Computed values

Task: estimate the PBEsol result for a neutral Cd-on-Sr antisite (Cd$_{Sr}$) in cubic CdSrCs$_2$Cl$_6$ [Fm-3m, cubic] (40-atom cell, from the pure elements).
Answer: formation energy 4.17 eV

Task: estimate the PBEsol result for a neutral As-on-Al antisite (As$_{Al}$) (site 2 of 2) in monoclinic AlIn$_3$As$_4$ [Pm, monoclinic] (32-atom cell).
Answer: mean outward shift of the defect site's first shell of neighbours 0.082 Å and largest shift of a host atom 0.135 Å

Q: What does MS1 give for a neutral Sr vacancy (V$_{Sr}$) in tetragonal Ni$_2$SrSi$_2$ [I4/mmm, tetragonal] (25-atom cell, from the pure elements) (remark: doubtful: it includes the strain energy of another functional's geometry)?
A: The formation energy is 3.48 eV.

Q: What does B3PW91 give for a neutral S vacancy (site 3 of 3) in La3CoGaS7 [P63] (24-atom cell)?
A: The calculated widest gap near the Fermi level is 1.463 eV, the calculated gap between filled and empty levels is 1.463 eV, the net spin moment of the cell is 6 μB and the largest spin moment on one atom is 2.528 μB.